First-principles data

r²SCAN+U predicts that FeP3O11 (C2/c) (at 600 K) has a phonon frequency below which 50% of the heat is carried for a grain size of 100 nm of 56 cm^-1 and a phonon frequency below which 90% of the heat is carried for a grain size of 100 nm of 244 cm^-1.
r²SCAN+SOC gives hole carriers in Al<sub>2</sub>Fe<sub>3</sub>Si<sub>3</sub> (P-1, no. 2) (remark: The undoped crystal's own electrons and holes change the coefficient by 10 μV/K or more up to 10¹⁹ per cm³ at 600 K and up to 10²⁰ at 900 K, and the second set's often at heavier doping and lower temperature too. Those values hang on the gap, and on giving electrons and holes the same relaxation time. HSE06 gives these bands a gap of 1.00 eV) a S (300 K, doping 1e+18 cm⁻³) of 533 μV/K, a S (300 K, doping 1e+19 cm⁻³) of 338 μV/K, a S (300 K, doping 1e+20 cm⁻³) of 159 μV/K and a S (300 K, doping 1e+21 cm⁻³) of 45 μV/K.
r²SCAN+rVV10 predicts that InSiS3 (P-31m) (at 300 K) has a κ<sub>L</sub> along a in a single 100 nm grain of 3.7 W m⁻¹ K⁻¹, a lattice contribution to the thermal conductivity along b within one grain of size 100 nm of 3.7 W m⁻¹ K⁻¹ and a lattice thermal conductivity along the c axis within a single 100 nm grain of 0.95 W m⁻¹ K⁻¹.
r²SCAN gives Cu<sub>2</sub>In<sub>2</sub>S<sub>5</sub>Zn (Cm, no. 8) (at 300 K) a phonon thermal conductivity along the a axis of 7.8 W m⁻¹ K⁻¹, a LTC along the b-axis of 8.9 W m⁻¹ K⁻¹ and a lattice thermal conductivity along the c axis of 7.7 W m⁻¹ K⁻¹.
r²SCAN+rVV10 predicts that wurtzite TeZn (P6<sub>3</sub>mc, no. 186) has a frequency of the highest phonon mode of 209 cm^-1, a zone-center wavenumber ν<sub>LO</sub> of the highest longitudinal mode of 209 cm^-1, an average phonon frequency ⟨ω⟩ of 129 cm^-1, a Debye temperature from the mean phonon frequency of 247 K, a largest frequency gap in the phonon band structure of 23 cm^-1 and a zero-point energy (ZPE) of 23.9 meV per atom. Experimentally, TeZn (phase not stated) has a Debye temperature of 220 K (calorimetric, T to 0 limit, from fit to heat capacity data). Experimentally, TeZn (zincblende, F-43m) has a zone-centre LO phonon of 205 cm⁻¹.
r²SCAN predicts that Zr5AgSb3 (P63/mcm) has a mean coefficient of linear thermal expansion at 100 K of 7.1 ppm/°C, a mean coefficient of linear thermal expansion at 200 K of 9.2 ppm/°C, a mean coefficient of linear thermal expansion at 300 K of 9.8 ppm/°C, a mean coefficient of linear thermal expansion at 400 K of 10.0 ppm/°C, a mean coefficient of linear thermal expansion at 500 K of 10.1 ppm/°C and a mean coefficient of linear thermal expansion at 700 K of 10.2 ppm/°C.
r²SCAN predicts that BLiSi<sub>2</sub> (P4<sub>2</sub>/nmc, no. 137) (at 300 K) has a phonon thermal conductivity along the a axis of 14 W m⁻¹ K⁻¹, a LTC along the b-axis of 14 W m⁻¹ K⁻¹ and a lattice thermal conductivity along the c axis of 14 W m⁻¹ K⁻¹.
r²SCAN+rVV10 gives CrNbSe4S (P21/m) (at 600 K) a cutoff frequency for 50% of the phonon heat transport of 52 cm^-1 and a cutoff frequency for 90% of the phonon heat transport of 120 cm^-1.